First-principles data

Compound, Symmetry, Case, Functional, Remark, Overall reaction energy per atom removed [eV]
bulk CoCl2, R-3m, etch reaction CoCl2(s) + C2H6(g) → CoCl(C2H5)(g) + HCl(g), r²SCAN+rVV10, another spin state is close in energy, 4.25
(0001) facet of LaF₃, -, "reaction La* + 3 F* + 2 Al(CH3)3(g) → La vacancy + LaF(CH3)2(g) + 2 AlF(CH3)2(g) at a top La atom (originally bonded to 9 F), 1.33 nm² slab cell", ωB97M-V//r²SCAN+rVV10, r2SCAN+rVV10 missed its lab check on which materials etch, 7.96